First-principles data

Compound & Space group & Theory & CIELAB lightness L* & a* coordinate in CIELAB color space & b* (CIELAB color) & C*$_{ab}$ \\
\hline
ScV$_6$Ge$_6$ & P6/mmm & r2SCAN & 74 & 2 & 3 & 3 \\
Mg4Ag5Sn & P4/mmm & r2SCAN & 91 & -2 & 0.00 & 2 \\
FePd5 & P-62m & r2SCAN & 84 & 0.00 & 1 & 1 \\
Ba2AgGe3 & Fmmm & r2SCAN & 72 & -2 & 5 & 5 \\
ZrPd$_2$Au$_6$ & C2/m & r2SCAN & 79 & 0.00 & -4 & 4 \\
Y$_4$SiAs$_2$S & P2/m & r2SCAN & 65 & 0.00 & 1 & 1 \\
distrontium germanide (Sr$_2$Ge) & P6$_3$/mmc & r2SCAN & 75 & -1 & -3 & 3 \\
La$_2$IrCu$_3$Ga$_4$ & P$\bar{4}$m2 & r2SCAN & 80 & 0.00 & 8 & 8 \\
CeNi2P2 & I4/mmm & r2SCAN & 75 & 4 & 8 & 9 \\
NiZn$_5$ & P$\bar{6}$2m & r2SCAN & 78 & -4 & -12 & 12 \\
CrRhPt$_2$ & P4/mmm & r2SCAN & 83 & 1 & -5 & 6 \\
Ca$_6$Au$_5$As & Immm & r2SCAN & 78 & -3 & 9 & 10 \\
Sr4Au2Bi5 & P2/m & r2SCAN+rVV10 & 83 & -4 & 15 & 16 \\
HfZr$_2$N$_3$ & P$\bar{3}$m1 & r2SCAN & 97 & -2 & 8 & 8 \\
GaAl$_7$ & Fm$\bar{3}$m & r2SCAN & 96 & 0.00 & -1 & 1 \\
YNiIr$_2$Si$_2$ & Imma & r2SCAN & 75 & 3 & 3 & 5 \\
BaCa$_2$Mg & I4/mmm & r2SCAN & 76 & 14 & -1 & 14 \\
YTaSn & P4/nmm & r2SCAN & 75 & 0.00 & -2 & 2 \\
Zr$_8$Bi$_2$S & C2/m & r2SCAN & 76 & 0.00 & 2 & 2 \\
BaAu$_3$Al$_2$ & Cmcm & r2SCAN & 76 & 1 & 2 & 2 \\
PrAuBi$_2$ & P4/nmm & r2SCAN+rVV10 & 83 & -1 & 1 & 2 \\
Mg$_2$Rh$_3$Te & P$\bar{3}$m1 & r2SCAN & 77 & -2 & 4 & 4 \\
Sr$_2$AgAl$_3$ & Cm & r2SCAN & 80 & 0.00 & 2 & 2 \\
Y8GeSi3Se4 & R-3m & r2SCAN & 65 & 2 & 3 & 4 \\